Simulation summary

CF3CO(a) → CF2CO(a) + F(a) on the Rh(100) facet
functional: rev-vdW-DF2
remark: this method missed its lab check
activation barrier from the adsorbed reactant: 1.12 eV